1. titanium dioxide (I41/amd): r²SCAN density 1.816 g/cc, average nearest-neighbor distance 1.810 Å, length of lattice vector a 5.913 Å, c-axis lattice parameter 8.355 Å, shortest interatomic distance involving Ti 1.810 Å [lab value: a = 5.36, c = 9.53 Å (anatase, nonstandard C-centred cell, Z = 8, X-ray diffraction); TiO2 (tetragonal 4/mmm): density 4250 kg/m³ (single crystal)]
2. lead(IV) sulfide (I4/mcm): r²SCAN density 6.311 g/cc, average nearest-neighbor distance 2.412 Å, length of lattice vector a 6.149 Å, c-axis lattice parameter 7.552 Å, mean distance between the sulfur site and the 3 closest atoms 2.754 Å